Calculated properties

| crystal | symmetry | functional | permittivity at 633 nm (ε1) | permittivity at 633 nm (ε2) |
|---|---|---|---|---|
| YAu3 | Pm-3n | DFT (r2SCAN) | 0.67 | 22 |
| Hf6Ge2B | P-62m | DFT (r2SCAN) | 7.8 | 28 |
| Ga2Ni5La | Immm | DFT (r2SCAN) | -9.6 | 21 |
| In5PtPd4 | P4/mmm | DFT (r2SCAN) | -2.6 | 6.7 |
| Sr2Sn3Ge | Imm2 | DFT (r2SCAN) | 3.1 | 14 |
| Ba2CaZn3 | Cmmm | DFT (r2SCAN) | -6.0 | 11 |
| Ir2La3 | R-3c | DFT (r2SCAN) | 7.0 | 12 |
| BiZn2Au10 | Fmmm | DFT (r2SCAN) | -8.8 | 15 |
| Sn2InAu | Cmcm | DFT (r2SCAN) | -28 | 27 |
| V4W4Mo | I4/mmm | DFT (r2SCAN) | -2.3 | 25 |
| AlGaZnZr | Pmmm | DFT (r2SCAN) | 12 | 19 |
| Nb4SiC2 | Cmcm | DFT (r2SCAN) | 0.65 | 29 |
| Mn2Co4Zn2C | I4/mmm | DFT (r2SCAN) | 1.9 | 22 |
| Sn2Rh2Sr | I4/mmm | DFT (r2SCAN) | -0.21 | 14 |
| Au2YLa2 | P4/mbm | DFT (r2SCAN) | -9.0 | 11 |
| Bi2GaIn8 | C2/m | DFT (r2SCAN) | -29 | 26 |
| Al8PdRh2 | P-1 | DFT (r2SCAN) | -1.7 | 16 |
| Al4Cu3PdLa2 | P-4m2 | DFT (r2SCAN) | -5.7 | 12 |
| cementite (triiron carbide) | Pnma | DFT (r2SCAN) | -3.2 | 25 |
| IrNiScY | F-43m | DFT (r2SCAN) | -3.5 | 9.9 |
| ScZrPd6 | P4/mmm | DFT (r2SCAN) | 33 | 36 |
| CdNi4Nd | F-43m | DFT (r2SCAN) | -9.9 | 21 |
| Sn4PtNi3La2 | P-4m2 | DFT (r2SCAN) | -2.7 | 15 |
| Ba2Mg3In4Al | P-4m2 | DFT (r2SCAN) | 3.2 | 19 |
| Rh4Mg8B | Fd-3m | DFT (r2SCAN) | -6.7 | 18 |
| InCuNiMg | F-43m | DFT (r2SCAN) | 2.9 | 8.8 |
| CdBa2Li2 | Immm | DFT (r2SCAN) | -7.4 | 11 |
| IrRhNiV | Pmmm | DFT (r2SCAN) | -8.7 | 56 |
| Ba12Ga3O4 | Im-3 | r²SCAN+rVV10 | 0.31 | 8.8 |
| Mg11Ba | I41/amd | DFT (r2SCAN) | -24 | 17 |
| Sb2AsSe | Cm | r²SCAN+rVV10 | -6.7 | 30 |
| Cu3NiY4 | Pmm2 | DFT (r2SCAN) | -6.8 | 15 |